m-zirconium oxide, hydrogen–niobium defect pair (H_i–Nb_Zr), charge +1, spin 1/2, about C1 symmetry, nucleus: Zr with 7 O at 2.05 to 2.26 Å, 3.54 Å from the atom with the most spin by hybrid DFT (HSE06) (remark: hardly checked against measurements for such a metal; the isotropic part is numerically unsure by about 3 MHz; the isotropic part lacks core polarization) -> isotropic component of the ⁹¹Zr hyperfine tensor -6.85 MHz
ordered Hf0.5Zr0.5O2 (#7), oxygen–silicon defect pair (O_i–Si_Hf), polar orthorhombic phase, Hf and Zr in alternate (001) planes, charge -1, spin 1/2, about C1 symmetry, nucleus: Zr with 8 O at 2.10 to 2.39 Å, 2.14 Å from the atom with the most spin by hybrid DFT (HSE06) (remark: this charge is never the stable one; the isotropic part is numerically unsure by about 3 MHz; the isotropic part lacks core polarization) -> isotropic component of the ⁹¹Zr hyperfine tensor 12.1 MHz